First-principles data

BEEF-vdW run on Ga2MnMg6, (10-10) thin film, thickness t ≈ 14 Å (ordered-cell indices) (remark: not the ground state) finished: vacuum work function = 4.0 eV
rMS-RPBEl run on (11-20)-oriented trigonal Zn2Au2MgSr surface in P-3m1, d_slab = 9.0 Å finished: vacuum work function = 3.5 eV
r²SCAN+SOC run on Nb2PdSi2 in P4/mbm, (100) surface, 15.9 Å film finished: calculated E_gap = 0.0 eV
HSEsol run on trigonal AlNi4Hf2Mg in P-3m1 finished: calculated E_gap = 0.0 eV
HISS+SOC run on rhombohedral HfMgAs2 in R-3m finished: calculated E_gap = 0.0 eV
DFT-PBEsol run on LaCoNi in P-6m2 finished: lattice parameter a = 3.953 Å, lattice parameter c = 4.010 Å
DFT-HSE06 run on orthorhombic AlGaNP in Pmc2_1, oxygen substituting for nitrogen (O_N), substituted fraction x = 1/8 finished: calculated largest gap near E_F = 0.911 eV, calculated occupied-unoccupied gap = 0.000 eV
SG4 run on monoclinic Zn6Ag5La3 in C2/m, neutral carbon at an interstitial site (C_i), pure-element reservoirs, 28-atom supercell (remark: doubtful: it includes the strain energy of another functional's geometry) finished: energy of formation = 2.0 eV